With r²SCAN, we obtain for the 10 non-hydroxyl O atoms (those within 4 Å of the defect) at interstitial H (charge +1; as a hydroxyl; nearest metals Zn at 2.4 Å, Zn at 2.4 Å, Zn at 2.5 Å, Zn at 2.5 Å and Zn at 2.7 Å) in amorphous gallium zinc oxide with an atomic Ga:Zn ratio of 1:5 (remark: not checked against measurements; a learned potential made the glass; without the cell's charged background, about 0.2 eV higher per unit of positive charge) a mean initial-state O 1s core-level shift (CLS) in binding energy vs. the same atoms without the defect of 0.08 eV.